First-principles data

Crystal & Symmetry & Case & Theory & Result \\
\hline
HfAuGa & #216 & element: Au & PBEsol, harmonic & lowest zone-centre optic phonon wavenumber calculated with PBEsol (negative when imaginary) 157 cm^-1; GGA-PBEsol frequency of the top Gamma-point phonon excluding the LO shift 175 cm^-1; PBEsol frequency of the softest cell-doubling mode (negative values denote imaginary modes) 64 cm^-1; PBEsol minimum phonon frequency ω$_{min}$ (negative if imaginary, otherwise set to 0) 0 cm^-1; maximum lattice vibrational frequency at the PBEsol level 194 cm^-1; PBEsol mean phonon frequency ⟨ω⟩ 137 cm^-1 \\
As8O13 & R3m & - & r2SCAN+D4 & net magnetization 0.00 μB per atom \\
CaAu & #62 & - & r²SCAN & hyperbolic bandwidth 0.00 eV; C* value in CIELAB colour space 17; L* value 77; a* value 8; colour coordinate b* 15; minimum ħω_p over polarizations 3.47 eV \\
Na$_2$LiNbS$_4$ & #82 & - & HSE06 & calculated energy gap 3.27 eV \\
antimony oxybromide (SbOBr) & #57 & - & r2SCAN+rVV10 & ω$_{max}$(Γ) without LO-TO splitting 685 cm^-1; dominant Raman peak position (120–400 cm⁻¹ window) 185 cm^-1; Raman efficiency of the most intense line between 120 and 400 cm⁻¹ 2194.6 10⁻⁹ per cm and steradian; total Raman efficiency S$_{tot}$ in the 120–400 cm⁻¹ window without LO lines 2371.0 10⁻⁹ per cm and steradian; integrated intensity of the strongest Raman peak between 120 and 400 cm⁻¹ relative to the whole spectrum 41 % \\
ScZr & #51 & - & r²SCAN & net magnetization 0.00 μB per atom \\
K2AuNbO4 & No. 38 & - & r²SCAN & ρ$_{calc}$ 5.61 g/cm^3; formation energy ΔE$_{cp}$ relative to the most competing phases 13 meV atom⁻¹; cohesive energy 4.96 eV/atom \\
Hf2NbSb & I-4 & - & r²SCAN & heat of formation -0.32 eV/atom \\